Computed values

Calculations on an Au(Cu) center (site 5 of 5) in AgCu7 (P2/m) (site fraction 1/28) with GGA-PBEsol yield a substitution energy of -0.13 eV. With PET-OMat-S (machine-learned potential), we obtain for a Nb(Ga) center in TlSe-type InGaTe2 (site fraction 1/8) a substitution energy of 1.24 eV. With r²SCAN, we obtain for a Cl(O) center (5-fold site) in Ba2YZrO6 (C2/m) (site fraction 1/18) a substitution energy of -0.43 eV. With HSE, we obtain for a Zn(Tl) center in Na2TlInS4 (P2/m) (site fraction 1/4) a substitution energy of 0.29 eV. With rVV10, we obtain for a Sc(Hf) center in HfTe2 (P63mc) (site fraction 1/8) a substitution energy of -0.75 eV. Calculations on a Li(In) center in wurtzite InN (P63mc) (site fraction 1/18) with r²SCAN yield a substitution energy of 2.97 eV. With GGA-PBEsol, we obtain for a Co(Ir) center in BaIr2In9 (P6/mmm) (site fraction 1/4) a substitution energy of 0.51 eV. Calculations on a Cr(Ta) center in C15 TaCo2 (Fd-3m) (site fraction 1/8) with LDA (remark: doubtful: it includes the strain energy of another functional's geometry) yield a substitution energy of 1.30 eV. With r²SCAN+D3(BJ)-ATM, we obtain for B substituting for Be in BeCdSe2 (Pmn21) (1 in 8) a substitution energy of 3.96 eV. Calculations on Rb substituting for K in K2SrCd2O4 (C2/m) (1 in 6) with r²SCAN yield a substitution energy of 0.16 eV. Calculations on a N(O) center (site 2 of 2) in LaScBi2O6 (R3) (site fraction 1/24) with GGA-PBEsol yield a substitution energy of 4.75 eV. Calculations on a Ge(P) center in Ag2HPS4 (P1) (site fraction 1/4) with AM05 (remark: doubtful: it includes the strain energy of another functional's geometry) yield a substitution energy of 0.45 eV. With GGA-PBEsol, we obtain for an Au(Pt) center in HfPtNi4 (F-43m) (site fraction 1/4) a substitution energy of 0.36 eV. With MS-B86bl, we obtain for an Ir(Cu) center in CuAlTe2 (I-42d) (site fraction 1/8) (remark: doubtful: it includes the strain energy of another functional's geometry) a substitution energy of 2.28 eV. With r²SCAN, we obtain for Pb substituting for Sb (site 2 of 3) in Ge2BiSb3Te8 (Cm) (1 in 9) (remark: doubtful: it includes the strain energy of another functional's geometry) a substitution energy of -0.56 eV. With LDA, we obtain for a S(Te) center (site 1 of 2) in Y8Bi3SbTe4 (R-3m) (site fraction 1/8) (remark: doubtful: it includes the strain energy of another functional's geometry) a substitution energy of -0.93 eV. With optB88-vdW, we obtain for a Zn(Sn) center (4-fold site) in La2Pd4Sn3Ge (C222) (site fraction 1/9) (remark: doubtful: it includes the strain energy of another functional's geometry) a substitution energy of -0.22 eV. Calculations on Ta substituting for Sb in famatinite Cu3SbS4 (I-42m) (1 in 4) with r²SCAN+SOC (remark: doubtful: it includes the strain energy of another functional's geometry) yield a substitution energy of -2.77 eV. With r²SCAN, we obtain for a Sc(In) center in Ti3InS6 (R-3) (site fraction 1/4) (remark: doubtful) a substitution energy of -2.92 eV. Calculations on a Cd(Nb) center (site 3 of 3) in 4H-NbSe2 (site fraction 1/12) with r²SCAN+D3(BJ) yield a substitution energy of 3.30 eV. Calculations on Zn substituting for Pd (site 2 of 2) in Ti3Pd4Ag (Pmma) (1 in 16) with GGA-PBEsol yield a substitution energy of 0.68 eV. Calculations on a Cd(Cu) center in CuSn2S4 (I41/amd) (site fraction 1/4) with PET-MAD-S 1.6 (machine-learned potential) yield a substitution energy of 0.16 eV. With PET-OMat-S (machine-learned potential), we obtain for a Sb(Ge) center in Zr3Ti3Ge2Si (P31m) (site fraction 1/12) a substitution energy of 0.24 eV. Calculations on a Re(Zr) center in B1 ZrN (site fraction 1/16) with GGA-PBEsol yield a substitution energy of 5.12 eV. With LDA, we obtain for Al substituting for Ga in Mo2Ga2C (P63/mmc) (1 in 16) (remark: doubtful: it includes the strain energy of another functional's geometry) a substitution energy of 0.01 eV. With PET-OMat-S (machine-learned potential), we obtain for a Sb(Sn) center (site 4 of 4) in Au2InSn3 (P-6m2) (site fraction 1/18) a substitution energy of 0.40 eV. With PET-OMat-S (machine-learned potential), we obtain for vanadium at the Sn position in SrSnS3 (R-3) (site fraction 1/6) a substitution energy of -0.81 eV. With SOGGA, we obtain for a Cu(Ti) center (12-fold site) in Ti5Te4 (I4/m) (site fraction 1/15) (remark: doubtful: it includes the strain energy of another functional's geometry) a substitution energy of 1.24 eV. With r²SCAN, we obtain for a Sb(Ge) center in YRu2Ge2 (I4/mmm) (site fraction 1/10) a substitution energy of 0.58 eV. With GGA-PBEsol, we obtain for Fe substituting for Mo in A15 Mo3Ge (Pm-3n) (1 in 24) a substitution energy of 0.83 eV. Calculations on a Ta(Ti) center (site 2 of 3) in Ti5In6 (C2/m) (site fraction 1/15) with HSE yield a substitution energy of 1.05 eV. Calculations on a Sn(Mg) center (8-fold site) in Mg5Zn3 (P63/mcm) (site fraction 1/20) with PET-OMat-S (machine-learned potential) yield a substitution energy of 0.21 eV.